Simulation summary

* triclinic NaSn(C₂O₄)F·H₂O in P1̄: r2SCAN+rVV10 shifted to the HSE06 gap refractive index extrapolated to infinite wavelength 1.70, high-frequency dielectric constant ε∞ 2.89, refractive index at 589 nm 1.74, zero-frequency electronic birefringence Δn(0) 0.241, optical birefringence at 589 nm 0.266, Abbe number Vd 25